DFT results

We ran r2SCAN on tetragonal Ag2Y3Zn [No. 123] and found that its unscreened Drude plasma frequency ħω_p is 4.04 eV, its lowest of the three principal unscreened plasma energies is 3.89 eV, its lowest plasmon energy ħω_pl is 11.72 eV, its plasmonic quality factor −ε_1/ε_2 at 633 nm is 0.38, its solar absorptance α_s (opaque) is 42 % and its visible light transmission (VLT) through a 10 nm film is 42 %.
We ran r2SCAN on tetragonal Ca2CuNi3Sn4 [No. 115] and found that its unscreened Drude plasma frequency ħω_p is 4.91 eV, its lowest of the three principal unscreened plasma energies is 4.12 eV, its lowest plasmon energy ħω_pl is 13.81 eV, its plasmonic quality factor −ε_1/ε_2 at 633 nm is 0.59, its solar absorptance α_s (opaque) is 38 % and its visible light transmission (VLT) through a 10 nm film is 42 %.
We ran r2SCAN on cubic Ag7Au [No. 225] and found that its unscreened Drude plasma frequency ħω_p is 8.70 eV, its plasmonic quality factor −ε_1/ε_2 at 633 nm is 12, its solar absorptance α_s (opaque) is 9 %, its visible light transmission (VLT) through a 10 nm film is 61 % and its average interband ε₂ between 800 and 2500 nm is 5.0.
When orthorhombic N2ScZr2 [No. 71] is calculated with r2SCAN, the unscreened Drude plasma frequency ħω_p is 4.33 eV, the lowest of the three principal unscreened plasma energies is 3.95 eV, the lowest plasmon energy ħω_pl is 14.14 eV, the solar absorptance α_s (opaque) is 48 %, the visible light transmission (VLT) through a 10 nm film is 35 % and the width of the hyperbolic region is 0.00 eV.
When hexagonal As4MgPd6 [No. 187] is calculated with r2SCAN, the unscreened Drude plasma frequency ħω_p is 3.39 eV, the lowest of the three principal unscreened plasma energies is 2.89 eV, the lowest plasmon energy ħω_pl is 16.50 eV, the plasmonic quality factor −ε_1/ε_2 at 633 nm is 0.30, the solar absorptance α_s (opaque) is 41 % and the visible light transmission (VLT) through a 10 nm film is 32 %.
When monoclinic Ag3BaSi2 [No. 12] is calculated with r2SCAN, the unscreened Drude plasma frequency ħω_p is 4.07 eV, the lowest of the three principal unscreened plasma energies is 3.07 eV, the lowest plasmon energy ħω_pl is 11.20 eV, the plasmonic quality factor −ε_1/ε_2 at 633 nm is 0.23, the solar absorptance α_s (opaque) is 45 % and the visible light transmission (VLT) through a 10 nm film is 40 %.
We ran r2SCAN on hexagonal InRhTb [No. 189] and found that its unscreened Drude plasma frequency ħω_p is 3.46 eV, its lowest of the three principal unscreened plasma energies is 2.93 eV, its lowest plasmon energy ħω_pl is 13.16 eV, its solar absorptance α_s (opaque) is 41 %, its visible light transmission (VLT) through a 10 nm film is 27 % and its width of the hyperbolic region is 0.00 eV.
When cubic Ca4Ni [No. 221] is calculated with r2SCAN, the unscreened Drude plasma frequency ħω_p is 3.41 eV, the lowest plasmon energy ħω_pl is 5.16 eV, the plasmonic quality factor −ε_1/ε_2 at 633 nm is 0.93, the solar absorptance α_s (opaque) is 32 %, the visible light transmission (VLT) through a 10 nm film is 44 % and the average interband ε₂ between 800 and 2500 nm is 34.
When Zr3NbC4 [R-3m] is calculated with r2SCAN, the unscreened Drude plasma frequency ħω_p is 4.22 eV, the lowest of the three principal unscreened plasma energies is 4.08 eV, the lowest plasmon energy ħω_pl is 16.73 eV, the solar absorptance α_s (opaque) is 53 %, the visible light transmission (VLT) through a 10 nm film is 32 % and the width of the hyperbolic region is 0.00 eV.
We ran r2SCAN on Na15Sn4 [I-43d] and found that its unscreened Drude plasma frequency ħω_p is 0.98 eV, its lowest plasmon energy ħω_pl is 8.89 eV, its solar absorptance α_s (opaque) is 52 %, its visible light transmission (VLT) through a 10 nm film is 31 % and its average interband ε₂ between 800 and 2500 nm is 14.
We ran r2SCAN on ZrRh2Cu [Fm-3m] and found that its unscreened Drude plasma frequency ħω_p is 4.35 eV, its lowest plasmon energy ħω_pl is 13.10 eV, its solar absorptance α_s (opaque) is 40 %, its visible light transmission (VLT) through a 10 nm film is 18 % and its average interband ε₂ between 800 and 2500 nm is 46.
When YMgGa4 [P-6m2] is calculated with r2SCAN, the unscreened Drude plasma frequency ħω_p is 4.79 eV, the lowest of the three principal unscreened plasma energies is 2.49 eV, the lowest plasmon energy ħω_pl is 14.01 eV, the plasmonic quality factor −ε_1/ε_2 at 633 nm is 0.34, the solar absorptance α_s (opaque) is 31 % and the visible light transmission (VLT) through a 10 nm film is 14 %.